We ran r2SCAN+rVV10 on r2SCAN geometries on interstitial Ni in amorphous GeO2 (charge +2, Fermi level at mid-gap, mean over cells' lowest sites) (remark: not checked against measurements; a learned potential made the glass) and found that its incorporation energy with respect to bulk Ni is 0.17 eV and its solution energy relative to a free Ni atom is -4.68 eV. We ran HSE06 on r2SCAN geometries on an extra Ag atom in OSG (SiCOH) with a methyl group on every Si (charge +2, Fermi level at mid-gap, mean over cells' lowest sites) (remark: not checked against measurements; the glass is a bond-switching model; an electronic state is unsure; this method may prefer other sites) and found that its solution energy relative to a free Ag atom is 3.97 eV. When Sn_Al in AlSc in Pm-3m (rich limits set by the pure elements or spontaneous vacancies, ignoring other compounds) is calculated with optB86b-vdW on r2SCAN geometries (remark: not checked against measurements), the Sn impurity formation energy in the Sc-rich limit, referenced to bulk Sn is -0.85 eV and the Sn impurity formation energy in the Al-rich limit, referenced to bulk Sn is 0.10 eV. When In_Al in AlNTi2 in P6_3/mmc is calculated with RPBE on r2SCAN geometries (remark: not checked against measurements), the defect formation energy of dissolved In, chemical potentials fixed by bulk In and bulk Al is 0.56 eV. We ran r2SCAN meta-GGA on In_B in zirconium diboride (ZrB2) in P6/mmm (remark: not checked against measurements; may not be converged with the cell's size) and found that its defect formation energy of dissolved In, chemical potentials fixed by bulk In and bulk B is 6.62 eV. When Cr_i in tantalum monocarbide (TaC) in Fm-3m is calculated with PBEsol on r2SCAN geometries (remark: not checked against measurements), the heat of solution of Cr from bulk chromium is 7.08 eV. We ran r2SCAN meta-GGA on Bi on Ni's site in NiSi in Pnma (rich limits set by the pure elements or spontaneous vacancies, ignoring other compounds) (remark: not checked against measurements) and found that its Bi impurity formation energy in the Ni-rich limit, referenced to bulk Bi is 6.56 eV and its Bi impurity formation energy in the Si-rich limit, referenced to bulk Bi is 5.61 eV. We ran DD-PBE0 on r2SCAN geometries on interstitial K in amorphous HfSiO4 (charge +1, Fermi level at mid-gap, mean over cells' lowest sites) (remark: not checked against measurements; a learned potential made the glass; the glass settled further in some cells) and found that its solution energy relative to a free K atom is -4.00 eV.